{"formula": "TaAl₂O₄", "sg": "#74", "xc": "BEEF-vdW", "density of states within about 0.4 eV of the Fermi level [states/eV per atom]": 0.404}
{"formula": "C₁₀H₁₀AgN₂S₈", "sg": "#2", "xc": "r2SCAN meta-GGA", "density of states within about 0.4 eV of the Fermi level [states/eV per atom]": 0.164}